Within r²SCAN+rVV10 on r²SCAN geometries, the recoil ejection of Br from the surface of pristine Si(100) in the p(2×2) buckled-dimer reconstruction after an uptake of 0.8 HBr nm⁻² (Br recoil perpendicular to and away from the surface, outermost site, 1 Br–Si surface bond, cell area 1.18 nm², 0 K) (remark: the same calculation in r2SCAN missed its lab check on differences between elements' cohesive energies) is found to have a ΔE for removal of neutral Br to infinity (all atoms frozen) of 3.75 eV.

The recoil ejection of O from the surface of bare TiN(100) + 1.4 O/nm² (O recoil perpendicular to and away from the surface, outermost site, 1 O–Ti surface bond, cell area 0.71 nm², 0 K) was studied in PBEsol on r²SCAN geometries (remark: not checked against measurements; may be of another electronic state than r2SCAN's), where its ΔE for removal of neutral O to infinity (all atoms frozen) equals 8.01 eV.

The recoil ejection of Cl from the surface of Cl-terminated Si0.5Ge0.5(100)-(2×1) (one Cl per dimer atom) (Cl recoil perpendicular to and away from the surface, outermost site, 1 Cl–Ge surface bond, cell area 1.22 nm², 0 K) was studied in RPBE on r²SCAN geometries (remark: not checked against measurements), where its ΔE for removal of neutral Cl to infinity (all atoms frozen) equals 3.27 eV.

Within PBEsol on r²SCAN geometries, the recoil ejection of F from the surface of fluorinated monoclinic HfO2(001), with 7.6 bridging F per nm² (outermost surface F, 2-fold coordinated to Hf, kicked straight out along the normal, lateral cell area 1.06 nm², 0 K) (remark: not checked against measurements) is found to have a ΔE for removal of neutral F to infinity (all atoms frozen) of 7.58 eV.